Simulation summary

Compound, Space group, Case, Functional, Remark, Result
tetragonal Sc2O2Se, #139, -, DFT (PBEsol), -, bulk modulus 106 GPa
monoclinic MgSc2GeO6, #14, "(010) slab, 10.6-Å-thick slab", DFT-LDA, doubtful: it includes the strain energy of another functional's geometry, surface energy 1.82 J/m2